DFT results

C vacancy with added 3 H near the interface of SiO2 on the polar faces of 4H-SiC, 3.8 Å from the SiO2/4H-SiC(0001) Si-face interface (interface 1), on the 4H-SiC side; hybrid DFT (HSE06) (remark: one site in one model; not checked against measurements); binding energy of 3 H relative to free atoms (positive = bound), in charge state +2 before and after 4.95 eV; binding energy of 3 H relative to free atoms (positive = bound), in charge state +1 before and after 7.59 eV; binding energy of 3 H relative to free atoms (positive = bound), in charge state 0 before and after 7.19 eV; binding energy of 3 H relative to free atoms (positive = bound), in charge state -1 before and after 7.26 eV; binding energy (positive if bound) relative to 3 free H atoms (Fermi level at the VBM of 4H-SiC) 6.20 eV; binding energy (positive if bound) relative to 3 free H atoms (Fermi level at mid-gap of 4H-SiC) 7.59 eV
bare Al(111) substrate, ordered monolayer of the thiol C6H6S (R-SH → RS* + ½ H2, R = phenyl), surface density 4.84 molecules per nm², 2 in each cell; r²SCAN+rVV10 on rev-vdW-DF2 geometries (remark: this kind of calculation missed its lab check; such changes were mostly too negative; a thicker slab binds a little more weakly); work function shift ΔΦ on coating -0.91 eV
a-InGaO (In:Ga = 2:1), Ga atom (bonded to 6 O; to 5 O without the defect; 2.58 Å from the defect) at an O vacancy holding two H (charge +2; as one H on metal and a hydroxyl; the missing O was bonded to 2 In and 1 Ga; nearest metals Ga at 1.9 Å, In at 2.2 Å, In at 2.2 Å, In at 3.4 Å and In at 3.7 Å); HSE06 on r²SCAN geometries (remark: such values missed their lab check; a learned potential made the glass); gallium-71 quadrupolar coupling C_Q 25.1 MHz
CoCp2 adsorbed on bare Ta(110), coverage 0.81 × 10¹⁴ cm⁻², molecular state; r²SCAN+rVV10 (remark: partly dissociated, with a bond stretched by over 18%; at best metastable, as a reacted form is lower in r2SCAN+rVV10); Bader charge on the adsorbate (net, positive for electron loss) -3.51 e; work function shift upon adsorption -1.33 eV; absolute Hirshfeld spin moment of the adsorbate 0.00 μ_B
aqueous Si-O bond scission in Si(NH2)(OH)2-OSiH3, a silicon oxynitride cluster, by HF in the presence of HCl, with 3 extra water molecules treated explicitly, 1 mol L⁻¹ preassembled etchant, via an associative pathway; ωB97M-V/SMD//B3LYP-D4 (remark: this method missed its lab check; probably overstates the barrier, as another protonated group would leave first); free energy of activation ΔG_act (25 °C, max. rise from reactants or any prior minimum) 35.9 kJ/mol; common logarithm of the transition-state theory (TST) rate per bond per second with 1 molar pre-associated etchant at 25 °C 6.5
reaction Sc(Me-amd)3* → Sc(CH3NC(CH3)NCH2)(Me-amd)2* + H* on Al/Sc-terminated Al3Sc(111) precovered with 10.3 Sc per nm², 2.03 nm² cell, Me-amd: N,N'-dimethylacetamidinate; optB88-vdW//rev-vdW-DF2 (remark: the same calculation in rev-vdW-DF2 missed its lab check on clean surfaces' barriers; the surface itself rearranges; the barrier may be too high, as the path starts above the reactants' lowest state); activation energy from the adsorbed reactant 0.68 eV
ferroelectric orthorhombic hafnium oxide, O self-interstitial next to Ti substituting for Hf, charge +1, spin 1/2, about C1 symmetry, nucleus: Ti with 8 O at 1.91 to 2.70 Å, part of the defect, 2.16 Å from the atom with the most spin; hybrid DFT (HSE06) (remark: transition-metal guests' couplings missed their lab check; this charge is never the stable one; the electron may be partly the host's own); ⁴⁷Ti Fermi contact term a_iso 1.67 MHz; ⁴⁷Ti anisotropic hyperfine coupling b (A∥ = a + 2b) 0.23 MHz
NaCl (Fm-3m), in tension along [111], other stresses relaxed; DFT (r2SCAN) (remark: past the first instability in r2SCAN); stored elastic energy at 52.5% elongation 572.3 meV per atom; stored elastic energy at 55% elongation 616.4 meV per atom; stored elastic energy at 57.5% elongation 661.0 meV per atom; stored elastic energy at 60% elongation 705.9 meV per atom
[Ga(C3H4N2)2(OH)(H2O)3]²⁺(aq), octahedral, singlet, ligand bound by 2 ring N, protonated at ring N ×2; ligand, in any protonation state: imidazole; B3LYP-D4/C-PCM with no outer waters; highest harmonic vibrational frequency 3818 1/cm
the aqueous cleavage of the Ti-O bond of Ti(OH)3-OTi(OH)3 (a cluster model of TiO2) by HO2⁻ (keeping its O-O bond), 3 further explicit waters, etchant at 1 mol/L, a path on which the metal first binds the new group; ωB97M-V/C-PCM//B3LYP-D4 (remark: this method missed its lab check; the change with temperature is unreliable; the metal has fewer neighbors than in many solids, so may react far more easily than its film; the metal may hold too few waters; ωB97M-V's barriers on metals are below measured ones; forms with a further bridge, which can be much lower, were left out); log10 of the Eyring rate constant per bond (s⁻¹) at 80 °C and 1 M etchant 7.6
the aqueous cleavage of the Si-Ge bond of Si(GeH3)(OH)2-GeH3 (a cluster model of SiGe) by OH⁻, 6 further explicit waters, etchant at 1 mol/L, associative path; r²SCAN-D4/SMD//B3LYP-D4 (remark: this method missed its lab check; the change with temperature is unreliable; ωB97M-V's barriers for Ge and SiGe are far above those from measured etch rates); log10 of the Eyring rate constant per bond (s⁻¹) at 80 °C and 1 M etchant 4.0
substitutional F on the O site in amorphous Ga-Zn-O (Ga:Zn = 5:1), in place of an O atom that had three Ga neighbors at 1.79, 1.88 and 1.91 Å, Fermi level at the bottom of the conduction band, with 1/2 F2 and 1/2 O2 as references; HISS (remark: a learned potential made the glass; not checked against measurements; one site in one model; it settled at another place or with other bonds); energy required to form the defect in charge state +1 0.86 eV
SiCl4* → SiCl3* + Cl* on Co/Si-terminated CoSi(100) with 0.6 iPr-dad per nm², 1.56 nm² cell, iPr-dad: 1,4-diisopropyl-1,4-diazabutadiene; RPBE//rev-vdW-DF2 (remark: DFT didn't follow the whole path; the reactant is unbound in this method, so this means little); activation energy from the adsorbed reactant 0.54 eV
the aqueous cleavage of the Si-N bond of SiF3-N(CH3)2 (a cluster model of SiCN) by F⁻, 3 further explicit waters, etchant at 1 mol/L, associative path; ωB97M-V/C-PCM//B3LYP-D4 (remark: this method missed its lab check; rough, as its top isn't a saddle; ωB97M-V's Si-N barriers are far below those from measured etch rates); free energy of activation ΔG_act (25 °C, max. rise from reactants or any prior minimum) 46.4 kJ/mol; log10 of the Eyring rate constant per bond (s⁻¹) at 25 °C and 1 M etchant 4.7
amorphous In-Zn oxide (In:Zn = 5:1), In atom (bonded to 6 O; 2.81 Å from the defect) at interstitial H (charge +1; as a hydroxyl; nearest metals In at 2.6 Å, In at 2.7 Å, In at 2.7 Å, In at 2.8 Å and In at 2.8 Å); LAK on r²SCAN geometries (remark: such values missed their lab check, which had only other elements; a learned potential made the glass); ¹¹⁵In NQCC (C_Q) -138 MHz
amorphous HfO2 on monolayer WS2, Hf atom (bonded to 7 O at 2.01 to 2.39 Å; 2.9 Å from the defect's centre; 2.5 Å into the amorphous HfO2 from the interface) at interstitial H (charge +1; 0.5 Å into the amorphous HfO2 from the interface) in a stack; HSE06 on HSE06+D3(BJ) geometries (remark: one small model of the interface); IAO partial charge on Hf in the ground state 1.56 e
lone F ad-atom on Ir(110); transition-state theory on RPBE with PBEsol's prefactor (remark: the same calculation in r2SCAN+rVV10 missed its lab check on barriers); rate constant k_hop(25 °C) per path, easiest direction 1.4e+08 s⁻¹; rate constant k_hop(100 °C) per path, easiest direction 1.1e+09 s⁻¹; rate constant k_hop(250 °C) per path, easiest direction 1.1e+10 s⁻¹; rate constant k_hop(400 °C) per path, easiest direction 4.1e+10 s⁻¹
a shorted capacitor of polar (Pca21) Hf0.5Zr0.5O2 (001) between Ta-ended TaN(111) electrodes, 8 cation planes thick, ordered alloy, rock-salt TaN strained to fit the film, abrupt single-domain model, polarization counted from cubic fluorite, with 1/2 O removed and 1/2 N added for each outermost cation at its top interface, at the bottom electrode; PBEsol with a finer k-mesh on r²SCAN+rVV10 geometries (remark: the same calculation in r2SCAN+rVV10 missed its lab check; an electrode reconstructed; a band edge is near the Fermi level in r2SCAN+rVV10, so carriers may spill into the film; electrons in the film probably pin an interface's barrier; includes any change in the interface's bonding); change in electron barrier height on polarisation reversal (pointing away from the electrode minus towards it) -0.83 eV
As-doped HfS2 (P3̅m1), 2.08% As_S, 6.2×10²⁰ cm⁻³, periodically doped bulk layered solid, neutral dopants, cell held at the pristine r2SCAN+rVV10 size and shape, no spin-orbit interaction; r²SCAN on r²SCAN+rVV10 geometries (remark: not checked against measurements; one dopant per cell can't show mixed charge states); number of free carriers each dopant contributes to the host bands 0.00
RuSi (Pm-3m), in compression along [100], other stresses relaxed; DFT (r2SCAN); σ_true (compression positive) at compressive strain ε = 0.8% 3.95 GPa; σ_true (compression positive) at compressive strain ε = 2% 10.3 GPa; σ_true (compression positive) at compressive strain ε = 4% 22.2 GPa; σ_true (compression positive) at compressive strain ε = 6% 35.8 GPa; σ_true (compression positive) at compressive strain ε = 8% 50.6 GPa; σ_true (compression positive) at compressive strain ε = 10% 66.1 GPa
gas-phase dissociation Co(acac)(C4H6) → Co(C4H6) + acac, acac: acetylacetonato, ligand: butadiene; ωB97M-V//ωB97X-D3(BJ) (remark: not checked against measurements; spin-contaminated; a ground state's spin is unsure); bond cleavage energy at 0 K 4.45 eV
amorphous In-Ga oxide (In:Ga = 3:1), In atom (bonded to 5 O and 1 H; to 5 O without the defect; 2.01 Å from the defect) at interstitial H (charge -1; as H on metal; nearest metals In at 1.7 Å, In at 2.0 Å, In at 3.0 Å, In at 3.3 Å and In at 3.4 Å); DFT (r2SCAN) (remark: such values missed their lab check, which had only other elements; a learned potential made the glass; usually not the lowest form at this charge); ¹¹⁵In NQCC (C_Q) 131 MHz; electric field gradient asymmetry parameter 0.53
wurtzite ZnO doped with Al (4.17% of cation sites), charge-compensated by cation vacancies (2.08% of cation sites), zero external stress, single Zn45Al2O48 SQS cell, concerted ferroelectric switching via layered hexagonal geometry; DFT (PBEsol) (remark: the same calculation in r2SCAN+rVV10 missed its lab check; real films switch at far lower fields); intrinsic coercive field from max. dE/dP along the path, forward switching 16.6 MV/cm; Ec,int from the path's maximum slope, backward direction 18.4 MV/cm
added V atom in a-MoN, relaxation started from the biggest holes in the network, averaged over sites; DFT (r2SCAN) (remark: a learned potential made the glass); Bader charge of V at the saddle point of the lowest-barrier hop 1.47 e; volume of the Bader basin of V at the easiest hop's saddle 9.2 Å3; magnetic moment of V at the saddle point of the lowest-barrier hop 0.5 μ_B; NN distance of V (saddle point, lowest-barrier hop) 1.89 Å
BAs (F-43m) at a substitutional C doping level of 5.7×10²⁰ cm⁻³ (As-site dopant fraction x = 1.56%), periodic dopants in charge state q = 0, undoped lattice parameters from r2SCAN, w/o SOC; HSE06 on r²SCAN geometries (remark: not checked against measurements); doping-induced valence band edge shift (aligned at the host cores) 0.068 eV; spectral weight retained by the valence band edge 98 %; VBM weight on C 1.0 %; doping-induced conduction band edge shift (aligned at the host cores) 0.039 eV; band-unfolding weight of the CBM state 99 %; carbon character of the conduction band edge 0.1 %
InAlP2 (space group P-4m2) in which Ge replaces 6.25% of the In atoms (6.8×10²⁰ cm⁻³), ordered alloy, periodically repeated neutral dopants, lattice constants fixed at the undoped r2SCAN values, no SOC; LAK on r²SCAN geometries (remark: not checked against measurements); energy of the conduction valley at 0.21 of the way from Γ to Z relative to the band edge in the undoped host 0.137 eV; shift on doping of the conduction valley located 0.21 of the way from Γ to Z relative to the conduction band minimum 0.060 eV; R electron valley energy relative to the conduction band bottom in the undoped host 0.323 eV
bare MgO(100), band of the symmetric C-H stretch of CH3 bonded to Mg and Si (one mode per cell) at the reacting site after the step SiMe3(NMe2) → SiMe3* + NMe2*, 1.4 nm² cell; rev-vdW-DF2 (remark: such values missed their lab check in r2SCAN+rVV10; the product may have lower forms); harmonic wavenumber 2914 1/cm
hydroxylated α-quartz SiO2(10-10) with 7.6 vicinal Si–OH per nm², band of the Si-O stretch of OH bonded to Si (the lower in wavenumber of 2 such; 3 modes per cell) at the reacting site before the step O-H* + HfCl4 → O-HfCl3* + HCl, cell area 1.3 nm²; rev-vdW-DF2 (remark: such values missed their lab check in r2SCAN+rVV10); mean harmonic wavenumber weighted by IR intensity 878 1/cm
aqueous H2O2 oxidation of Si–H in Si(SiH3)F2-H with HCl present, a cluster model of Si, 3 additional explicit water molecules, 1 M preassociated etchant, stepwise oxidation; ωB97M-V/C-PCM//B3LYP-D4 (remark: this method missed its lab check); free energy of activation ΔG_act (25 °C, max. rise from reactants or any prior minimum) 109.7 kJ/mol; common logarithm of the transition-state theory (TST) rate per bond per second with 1 molar pre-associated etchant at 25 °C -6.4
RhCl(PF3)2 adsorbed on Rh(211) precovered with 5.6 Al per nm², 1.78 nm² cell; r²SCAN+rVV10//rev-vdW-DF2 (remark: the same calculation in rev-vdW-DF2 missed its lab check on clean surfaces; an adsorbed state may be short-lived; it may split as it lands; the slab's lower magnetic state isn't used); adsorption energy, with more negative values meaning stronger binding -4.27 eV
MgSiO3 with an amorphous structure, one Kr atom, at one cell's bottleneck, in a ring of 2 Mg, 3 Si and 5 O atoms, centred 1.69 Å from the nearest atom of the undisturbed glass, closest contact Kr to O 2.57 Å, at the transition state; r²SCAN+rVV10 (remark: a learned potential made the glass; bonds of the glass change; counted from a lower form of the glass); harmonic wavenumber ν̃ of the highest-frequency guest mode in a rigid glass matrix 230 1/cm; 2nd highest harmonic vibrational wavenumber of the guest in the rigid glass 180 1/cm
hydroxylated bixbyite In2O3(111), with 3.4 bridging OH per nm², surface In atom (bonded to 5 O, and to Cl of the adsorbate; 1.3 Å below the adsorbate-free surface's top heavy atom) beside reacted HfCl4 (split into Cl3Hf (on In and O) and Cl (on In)), coverage 0.56 per nm²; PBEsol ΔSCF on r²SCAN+rVV10 geometries (remark: its lab check passed, but had no case like this; its calibration, in a metal, may not carry over; other products may be lower); binding energy Eb of the indium 3d5/2 level with respect to the vacuum level of the surface without adsorbates (calibrated to one measured line) 448.62 eV